First-principles data

Formula & Symmetry & Functional & Result \\
\hline
PdCoBa$_2$N & P4/mmm & r²SCAN & unscreened intraband plasma energy 1.78 eV; smallest principal Drude plasma energy ħω_p 1.51 eV; lowest bulk plasmon energy 8.85 eV; opaque-surface solar absorptance α$_{sol}$ 57 %; visible light transmittance of a 10 nm film 29 %; spectral width of the hyperbolic regime 0.00 eV \\
Y6Si2AsSe3 & C2/m & r²SCAN & unscreened intraband plasma energy 3.25 eV; smallest principal Drude plasma energy ħω_p 3.08 eV; lowest bulk plasmon energy 0.83 eV; width of the transparency window above the plasmon 0.00 eV; opaque-surface solar absorptance α$_{sol}$ 63 %; visible light transmittance of a 10 nm film 45 % \\
V6CoSi & Pm-3 & r²SCAN & unscreened intraband plasma energy 2.56 eV; smallest principal Drude plasma energy ħω_p 2.44 eV; lowest bulk plasmon energy 19.65 eV; quasi-static Q$_{LSPR}$ (−ε$_1$/ε$_2$) at 633 nm 0.30; opaque-surface solar absorptance α$_{sol}$ 33 %; visible light transmittance of a 10 nm film 14 % \\
BiZnTi$_6$ & P$\bar{6}$m2 & r²SCAN & unscreened intraband plasma energy 2.22 eV; smallest principal Drude plasma energy ħω_p 1.81 eV; lowest bulk plasmon energy 16.70 eV; quasi-static Q$_{LSPR}$ (−ε$_1$/ε$_2$) at 633 nm 0.04; opaque-surface solar absorptance α$_{sol}$ 42 %; visible light transmittance of a 10 nm film 24 % \\
Sn$_5$Cu$_6$Y$_3$ & Immm & r²SCAN & unscreened intraband plasma energy 3.31 eV; smallest principal Drude plasma energy ħω_p 2.56 eV; lowest bulk plasmon energy 13.96 eV; opaque-surface solar absorptance α$_{sol}$ 44 %; visible light transmittance of a 10 nm film 24 %; spectral width of the hyperbolic regime 0.00 eV \\
Zr$_5$SiSb$_3$ & P6$_3$/mcm & r²SCAN & unscreened intraband plasma energy 2.59 eV; smallest principal Drude plasma energy ħω_p 2.28 eV; lowest bulk plasmon energy 17.66 eV; quasi-static Q$_{LSPR}$ (−ε$_1$/ε$_2$) at 633 nm 0.18; opaque-surface solar absorptance α$_{sol}$ 43 %; visible light transmittance of a 10 nm film 28 % \\
Ru$_2$Y$_2$CP$_2$ & C2/m & r²SCAN & unscreened intraband plasma energy 3.52 eV; smallest principal Drude plasma energy ħω_p 2.71 eV; lowest bulk plasmon energy 18.60 eV; opaque-surface solar absorptance α$_{sol}$ 49 %; visible light transmittance of a 10 nm film 27 %; spectral width of the hyperbolic regime 0.00 eV \\
Ti$_8$CN$_2$ & C2/m & r²SCAN & unscreened intraband plasma energy 1.76 eV; smallest principal Drude plasma energy ħω_p 1.62 eV; lowest bulk plasmon energy 13.56 eV; opaque-surface solar absorptance α$_{sol}$ 46 %; visible light transmittance of a 10 nm film 24 %; spectral width of the hyperbolic regime 0.00 eV \\
RuCrNb$_2$ & Fm$\bar{3}$m & r²SCAN & unscreened intraband plasma energy 4.21 eV; lowest bulk plasmon energy 10.75 eV; quasi-static Q$_{LSPR}$ (−ε$_1$/ε$_2$) at 633 nm 0.22; opaque-surface solar absorptance α$_{sol}$ 35 %; visible light transmittance of a 10 nm film 11 %; interband ε$_2$ averaged over 800–2500 nm 47 \\
Ti$_8$ON$_7$ & Fm$\bar{3}$m & r²SCAN & unscreened intraband plasma energy 4.57 eV; lowest bulk plasmon energy 3.12 eV; width of the transparency window above the plasmon 0.00 eV; quasi-static Q$_{LSPR}$ (−ε$_1$/ε$_2$) at 633 nm 1.9; opaque-surface solar absorptance α$_{sol}$ 27 %; visible light transmittance of a 10 nm film 50 % \\
AuSc$_4$C$_2$As & P$\bar{6}$m2 & r²SCAN & unscreened intraband plasma energy 3.52 eV; smallest principal Drude plasma energy ħω_p 0.49 eV; lowest bulk plasmon energy 12.67 eV; opaque-surface solar absorptance α$_{sol}$ 50 %; visible light transmittance of a 10 nm film 19 %; spectral width of the hyperbolic regime 0.46 eV \\
PtRhV & Cmcm & r²SCAN & unscreened intraband plasma energy 4.77 eV; smallest principal Drude plasma energy ħω_p 2.94 eV; lowest bulk plasmon energy 10.58 eV; opaque-surface solar absorptance α$_{sol}$ 34 %; visible light transmittance of a 10 nm film 9 %; spectral width of the hyperbolic regime 0.00 eV \\